DFT results

Formula  Space group  Theory  Result
AlCuLaSi2  I-4m2  r2SCAN  lanthanum electric field gradient (Vzz) 5.23 ×10²¹ V/m²; EFG asymmetry (La) 0.00; magnitude of CQ(La) 26.1 MHz; highest ν_NQR(La) 5.59 MHz; copper electric field gradient (Vzz) -1.98 ×10²¹ V/m²; EFG asymmetry (Cu) 0.00
Cr4AcSe8  R-3m  r²SCAN+rVV10  actinium electric field gradient (Vzz) -21.0 ×10²¹ V/m²; EFG asymmetry (Ac) 0.00
SnFeMgO4  Imma  r²SCAN+U  tin electric field gradient (Vzz) -8.98 ×10²¹ V/m²; EFG asymmetry (Sn) 0.74
Al4MgY  Immm  r2SCAN  yttrium electric field gradient (Vzz) 2.72 ×10²¹ V/m²; EFG asymmetry (Y) 0.19; magnesium electric field gradient (Vzz) 1.68 ×10²¹ V/m²; EFG asymmetry (Mg) 0.33; magnitude of CQ(Mg) 8.10 MHz; highest ν_NQR(Mg) 2.38 MHz